Simulation summary

* monoclinic In5GaAs2Sb4 (100) (C2), 20.1 Å slab: r²SCAN ionization energy 4.72 eV
* orthorhombic Ga2Te5 (Cmc2_1), 2D sheet, 2 layers thick: rev-vdW-DF2 (remark: doubtful) ionization energy 5.04 eV
* tetragonal BeCd3Te4 (100) (I-42m), 9.4 Å slab: HSEsol ionization energy 5.88 eV
* RbLiRuF6 (P312), (11-20) surface, 5.3 Å film: r2SCAN+rVV10 (remark: doubtful: the run may have ended in a false, metastable or unconverged electronic or spin state) ionization energy 6.30 eV
* Ba3ZnN2O (P4/mmm), (110) surface, 5.7 Å film: PBEsol ionization energy 2.14 eV
* tetragonal Mg3SnSe4 (100) (I-42m), 12.3 Å slab: r²SCAN ionization energy 5.73 eV
* CaZrO3 (R-3), (10-11) surface, 9.2 Å film: TASK ionization energy 5.20 eV
* rhombohedral Sn2PtSe6 (R-3), 2D sheet, thickness 1 layer: LDA ionization energy 6.19 eV